DFT results

| Crystal | Symmetry | System | Method | Result |
|---|---|---|---|---|
| intermetallic NiAuSn6Bi2 | #5 | - | rev-vdW-DF2 | density of states N(E) averaged over approximately EF ± 0.2 eV 0.458 states/eV per atom |
| L1₁-ordered PtCu | - | (0001) plane strained biaxially by -1% | PBE | density of states N(E) averaged over approximately EF ± 0.2 eV 0.418 states/eV per atom; average Fermi velocity 7.618 10⁵ m/s; mean in-plane stress (negative in compression) -4.021 GPa |